compound & space group & case & theory & remark & result & experimental value \\
\hline
HfZrO4 & Pc, monoclinic & Hf-site Zn, polar orthorhombic phase, Hf and Zr in alternate (001) planes, charge -1, spin 1/2, about C1 symmetry, nucleus: O with 1 Hf at 2.00 Å, 1 Zr at 2.09 Å and 1 Zn at 2.16 Å, 2.68 Å from the atom with the most spin & DD-PBE0 on HSE06 geometries & this charge is never the stable one; the sign means little, as η is near 1 & ¹⁷O quadrupole coupling constant -1.25 MHz & - \\
GeH2(SiH3)-SiH3 + H2O2 reaction in water (Ge–Si bond oxidation, cluster model of SiGe) & - & microsolvated by 4 additional H2O, c(etchant) = 1 mol/L, oxidation in multiple steps & ωB97M-V/SMD//B3LYP-D4 & this method missed its lab check & ΔG of the reactant complex vs. separated reactants (25 °C) 27.4 kJ mol⁻¹; G(intermediate) − G(separated reactants) with the bond still intact at 25 °C 103.8 kJ mol⁻¹; Gibbs energy of the second transition state relative to the separated reactants (Ge-O forms, Ge-Si breaks, O-O breaks and H transfer, 25 °C) 120.1 kJ/mol; ΔG of the product complex vs. separated reactants (25 °C) -397.7 kJ mol⁻¹ & - \\
adsorbate-free cubic-phase TaN(100) with structural distortion & - & surface Ta atom (bonded to 5 N, and to N of the adsorbate; 0.6 Å below the adsorbate-free surface's top heavy atom; one of 2 alike) beside intact adsorbed SiH(NMe2)3, at a coverage of 0.65/nm² & PBEsol ΔSCF on r2SCAN+rVV10 geometries & its lab check passed, but had no case like this; the thin slab distorts; the surface is metastable, as it has a lower form; the slab is probably too thin, so it may be 0.4 eV off; its calibration, in a metal, may not carry over & BE(Ta 4f7/2) relative to the Fermi edge with single-line experimental calibration 23.61 eV & - \\
In-Zn-O in the amorphous phase (In:Zn at. ratio 1:5) & - & Zn atom (neighbours O at 1.93, 1.94 and 2.02 Å; H at 1.71 Å; nearest metal Zn at 2.73 Å; 1.71 Å from the defect) at an O vacancy holding one H (charge +1; as H on metal; the missing O was bonded to 4 Zn; nearest metals Zn at 1.9 Å, Zn at 2.0 Å, Zn at 2.1 Å, Zn at 2.1 Å and Zn at 3.5 Å) & r2SCAN ΔSCF & not checked against measurements; a learned potential made the glass; without the cell's charged background, about 0.2 eV higher per unit of positive charge & core-electron binding energy shift ΔCEBE of Zn 2p from the Zn mean in the defect-free film 0.21 eV & - \\
monoclinic HfO2 & P21/c & S on O's site next to interstitial H, charge 0, spin 1/2, on the O site with 3 Hf at a mean 2.08 Å, about C1 symmetry, nucleus: Hf with 1 H at 1.98 Å, 6 O at 2.05 to 2.39 Å and 1 S at 2.39 Å, 1.98 Å from the atom with the most spin & PBEsol on HSE06 geometries & this charge is never the stable one; the isotropic part lacks core polarization & ¹⁷⁷Hf Fermi contact hyperfine interaction -14.1 MHz; dipolar ¹⁷⁷Hf hyperfine coupling constant T (A∥ = a_iso + 2T) 8.09 MHz & - \\
Ia-3 In2O3 with 9.5×10²⁰ Mo atoms/cm³ occupying 3.12% of the In positions & - & neutral dopants periodically arranged on sites of symmetry -3 with 6-fold oxygen coordination, undoped lattice constants from r2SCAN, SOC omitted & LAK on r2SCAN geometries & the same calculation in HSE06 missed its lab check; another form is close in energy, and other methods may prefer it; dopant states pin the Fermi level, so the carrier count is an estimate & computed energy gap change due to doping, between the band edges of host character 0.082 eV & - \\
amorphous form of InGaZnO4 & - & Zn atom (bonded to 4 O; 3.27 Å from the defect) at an O vacancy with one H 2.2 Å away (charge -1; as H on metal; the missing O was bonded to 1 Ga and 2 Zn; the metals nearest to the vacant site are Zn at 1.6 Å, Ga at 1.7 Å, Zn at 1.7 Å, Zn at 2.7 Å and Zn at 3.3 Å) & LAK on r2SCAN geometries & such values missed their lab check; a learned potential made the glass; it may ionize in a larger cell; metals trap two of the electrons, and in HSE06 such forms are almost never as stable as charge +1; the sign means little, as η is near 1 & nuclear quadrupole coupling constant C_Q of ⁶⁷Zn 12.4 MHz & - \\
Al diffusion along the Σ19 (331)[1-10] symmetric tilt grain boundary in fcc Cu & - & - & r2SCAN & this method missed its lab check & migration energy of the Al–vacancy pair on Cu sites along [1-10] 0.52 eV; migration energy of the Al–vacancy pair on Cu sites along [11-6] 0.57 eV; barrier to aluminum migration by an interstitial or interstitialcy mechanism along [1-10] 0.56 eV; barrier to aluminum migration by an interstitial or interstitialcy mechanism along [11-6] 0.71 eV & - \\
BN & F-43m, cubic & B-site Si, total magnetic moment 0 μB for q = +1 and 1 μB for q = 0 & DD-r2SCAN & one charge is never the lowest (negative U) & donor level (0/+1) above Ev 6.34 eV; donor level (0/+1) below Ec 0.34 eV & BN (cubic, F-43m): defect level below the conduction band 0.24 eV (for Si, donor, activation energy); BN (zincblende, F-43m): defect level below the conduction band 0.24 eV (for Si, donor) \\
Ni3Si & Pm-3m, cubic & N in an interstitial position adjacent to a Ni monovacancy & RPBE & not checked against measurements & E_f − E_f,min for N sites, Ni-rich limit bounded by zero native defect formation energy 0.77 eV; E_f − E_f,min for N sites, Si-rich limit bounded by zero native defect formation energy 0.23 eV; defect formation energy relative to the lowest-energy N site, with chemical potentials halfway between their extremes 0.50 eV & - \\
In-Zn-O in the amorphous phase (In:Zn at. ratio 5:1) & - & In atom (with a share of the trapped electrons; neighbours O at 2.11, 2.16, 2.34 and 2.53 Å; nearest metal In at 3.01 Å; 1.76 Å from the defect) at an O vacancy (charge 0; the missing O was bonded to 3 In; nearest metals In at 1.8 Å, In at 1.9 Å, In at 2.4 Å, Zn at 3.0 Å and In at 3.8 Å) & LAK ΔSCF on r2SCAN geometries & not checked against measurements; a learned potential made the glass & core-electron binding energy shift ΔCEBE of In 3d from the In mean in the defect-free film -0.39 eV & - \\
reaction Ir(acac)3(g) + 3/4 B2H6(g) → Ir(s) + 3/2 BH2OC(CH3)(CHC(CH3)(O))(g) + 3 C2H4(g) + 3/2 CO2(g) & - & acac: acetylacetonate & ωB97M-V with measured sublimation enthalpies & this method missed its lab check & reaction enthalpy at 298 K -0.68 eV & - \\
Pd2Si & P-62m & Zr on Si's site, the lowest of the inequivalent sites, rich limits set by the pure elements or spontaneous vacancies, ignoring other compounds & r2SCAN & not checked against measurements & solution energy of Zr under Pd-rich conditions, relative to bulk Zr -1.62 eV; solution energy of Zr under Si-rich conditions, relative to bulk Zr 0.46 eV & - \\
In-Ga-O in the amorphous phase (In:Ga at. ratio 1:5) & - & O atom (of a hydroxyl; neighbours Ga at 1.86 Å (which has 4 O), In at 2.32 Å (4 O); H at 0.989 Å; 0.99 Å from the defect) at interstitial H (charge -1; as a hydroxyl; nearest metals Ga at 2.4 Å, In at 2.6 Å, Ga at 2.7 Å, Ga at 2.9 Å and Ga at 2.9 Å) & LAK ΔSCF on r2SCAN geometries & a learned potential made the glass; metals trap two of the electrons, and in HSE06 such forms are almost never as stable as charge +1; without the cell's charged background, about 0.2 eV higher per unit of positive charge & core-electron binding energy shift ΔCEBE of O 1s from the O mean in the defect-free film 1.01 eV & - \\
Ru(0001) surface with a (2×2) overlayer of O in hcp hollows at 0.25 ML coverage & - & band of the bend of CH bonded to two C and two Ru (one mode per cell) at the reacting site after the step RuCp2 → C10H9Ru* + H* (RuCp2 dissociates at a C-H bond of a ring), 1.0 nm² per periodic cell & rev-vdW-DF2 & not checked against measurements; the product may have lower forms & integrated IR absorption intensity per cell, polarised along the surface normal 7.4 km/mol & - \\
α-cristobalite SiO2(101) with 4.9 single silanols per nm² & - & reaction O-H* + TiCp(OMe)3 → O-Ti(C5H5)(OMe)2* + MeOH (first ligand exchange), 1.63 nm² cell & HSE06-D3(BJ)//r2SCAN+rVV10 with a ωB97M-V cluster correction & r2SCAN+rVV10 missed its lab check on barriers & energy barrier relative to the adsorbed reactants 0.60 eV; energy of the activated complex with the isolated reactants taken as zero -0.78 eV; E(TS) − E(adsorbed products) 0.79 eV; overall kinetic barrier (largest E_later − E_earlier over all pairs of states, counting desorption) 0.65 eV & - \\
W2C & P-31m, trigonal & C-site Os, lowest-energy inequivalent site & PBEsol on r2SCAN geometries & not checked against measurements & defect formation energy of dissolved Os, carbon chemical potential from diamond, Os from its bulk 5.39 eV & - \\
a 5-atom Bi cluster on monolayer 1T-SnS2 & - & unreacted with the surface & PBEsol & the same calculation in r2SCAN+rVV10 missed its lab check & flat-lying to heaped or upright conversion energy -1.52 eV & - \\
N on O's site with added H near the interface of amorphous Al2O3 on amorphous InGaZn4O7 & - & 6.4 Å into the amorphous InGaZn4O7 from interface 1 & HISS & one site in one model; includes a wider rearrangement of the stack; an unsure charge correction; the same calculation in HSE06 missed its lab check & (+6/+5) charge transition level above the VBM of amorphous InGaZn4O7 1.53 eV; (+6/+3) charge transition level above the VBM of amorphous InGaZn4O7 1.70 eV & - \\
In-Zn-O in the amorphous phase (In:Zn at. ratio 2:1) & - & O atom (bonded to 4 Zn; 3.08 Å from the defect) at interstitial H (charge -1; as a hydroxyl; nearest metals Zn at 2.4 Å, Zn at 2.7 Å, Zn at 2.7 Å, In at 2.8 Å and In at 2.9 Å) & r2SCAN & such values missed their lab check; a learned potential made the glass; it may ionize in a larger cell; metals trap two of the electrons, and in HSE06 such forms are almost never as stable as charge +1; includes a lasting rearrangement of the glass & ¹⁷O QCC (C_Q) -2.49 MHz; EFG asymmetry parameter η 0.86 & - \\
wurtzite Al0.67Sc0.33N with As on 8.33% of the anion sites & - & stress-free, one quasi-random Al32Sc16N44As4 cell & r2SCAN+rVV10 & - & effective coordination number around As 4.5; d_mean(As), bond length 2.452 Å & - \\
initially bare Si(111), with adatoms and rest atoms (2×2), after adsorbing 10.4 F per nm² & - & removal of one surface atom as SiF4(g), 1.53 nm² cell & rev-vdW-DF2//r2SCAN+rVV10 & not checked against measurements; a rebuilt layer, which a real surface needn't reach; an upper bound & minimum removal energy over the sites sampled, any ligands coming from the surface 1.96 eV & - \\
SiO2/Si(001) (model 2) & - & O atom (bonded to 2 Si at 1.62 Å with an angle of 124°; 3.3 Å from the defect's centre; 5.0 Å into the amorphous SiO2 from the other interface) at an O vacancy (charge 0; 5.2 Å into the amorphous SiO2 from the interface) in a stack & PBEsol ΔSCF on HSE06 geometries & atoms' shifts narrowly missed their lab check; one small model of the interface & O 1s CLS vs. the same atom with the defect absent 0.05 eV; O 1s ΔBE, initial-state part (with defect minus without, same atom) 0.10 eV; ΔEB^final(O 1s), screening term only, vs. the same atom without the defect -0.05 eV & - \\
a bilayer of α-In2Se3-type Al2Te3 (fourfold side down) in AbBcA BcCaB stacking & - & sites lettered from the bottom, anions in capitals & optB86b-vdW & not checked against measurements; rough, as the gap is nearly or fully closed; sensitive to the choice of valence shells & vertical separation between the closest atomic planes of neighboring layers 3.391 Å & - \\
gas-phase dissociation ZnCl2(NHMe2) → ZnCl2 + HNMe2 & - & - & CCSD(T)//ωB97X-D3(BJ) & not checked against measurements & BDE(0 K) 1.17 eV & - \\
CHC(O)CCHCHC adsorbed on the Pt (111) facet & - & - & RPBE//rev-vdW-DF2 & the same calculation in rev-vdW-DF2 missed its lab check & formation energy w.r.t. CH4(g) + H2O(g) + H2(g) 9.44 eV & - \\
MgZnSe2 & P-4m2, tetragonal & Mg-site Bi, alloy with ordered site occupancies & DD-RSH-CAM & this charge state isn't settled & d_min(Bi–Se), q = +2 2.71 Å; off-center displacement of Bi (charge state +2) 0.01 Å & - \\
gas-phase ion-pair formation e⁻ + Y(NEtMe)2(OH) → Y(NEtMe)2⁺ (rearranged) + OH⁻ + e⁻ & - & - & ωB97M-V//ωB97X-D3(BJ) & not checked against measurements & thermodynamic threshold (T = 0 K) 8.55 eV & - \\
rutile GeO2 & P42/mnm & Cr on Ge's site, charge +1, spin 1/2, about D2h symmetry, nucleus: Cr with 6 O at 1.84 to 1.88 Å, part of the defect and with the most spin & r2SCAN on HSE06 geometries & - & integrated spin magnetization in the atom's Voronoi volume 1.251 electrons & - \\
water-induced splitting of the Si–N linkage of SiF3-NHSiF3 (a molecular model of silicon nitride) in aqueous media & - & 3 additional explicit water molecules, pure water, associative mechanism & ωB97M-V/C-PCM//B3LYP-D4 & this method missed its lab check; the change with temperature is unreliable; ωB97M-V's Si-N barriers are far below those from measured etch rates & log₁₀(k_TST/s⁻¹) per bond (pure H₂O, 80 °C) 7.8; log₁₀(k_TST/s⁻¹) per bond (pure H₂O, 160 °C) 7.1 & - \\
InAs & F-43m & in tension along [210], other stresses relaxed & RPBE & not checked against measurements & engineering strain corresponding to the ideal tensile strength 27.5 % & - \\
Ge (Fd-3m) with Cd on 3.12% of the Ge sites (1.4×10²¹ cm⁻³) & - & periodic array of neutral dopants, at the undoped r2SCAN lattice, no spin-orbit coupling, conduction band edge taken at L & HSE06 on r2SCAN geometries & not checked against measurements & valence band edge shift due to doping (lowest split component) -0.874 eV; spectral weight w of the lowest-lying state split from the VB edge 18 %; doping shift ΔEv of the second-lowest-energy component of the split VB edge 0.463 eV; SW of the 2nd-lowest VBM sublevel 79 % & - \\